Q: What does HSE06 on r2SCAN+rVV10 geometries give for a slab model of the orthorhombic Pca21 ZrO₂ (010) surface (free-standing, 8 cation layers) (c as the polar axis, unpassivated) (remark: this method missed its lab check; the k-mesh can miss a band edge)?
A: The average bulk-referenced IP of the two surfaces is 8.36 eV.

Q: What does r2SCAN+rVV10 give for a slab model of the orthorhombic Pca21 Hf₀.₅Zr₀.₅O₂ (011) surface (free-standing, 7 cation layers) (P_s along c, interleaved Hf and Zr atomic layers, nothing adsorbed) (remark: the same calculation in HSE06 missed its lab check; it may have no barrier to the lower form; only metastable; the k-mesh can miss a band edge)?
A: The IE from the bulk valence band edge (P⁺ face) is 5.47 eV and the ionisation energy I from bulk E_v at the surface with negative bound charge is 7.29 eV.

Task: estimate the HSE06 on r2SCAN+rVV10 geometries result for a slab model of the orthorhombic Pca21 HfO₂ (101) surface (free-standing, 7 cation layers) (c as the polar axis, unpassivated) (remark: this method missed its lab check; it may have no barrier to the lower form; only metastable; the k-mesh can miss a band edge).
Answer: IE from the bulk valence band edge (P⁺ face) 6.27 eV and ionisation energy I from bulk E_v at the surface with negative bound charge 8.70 eV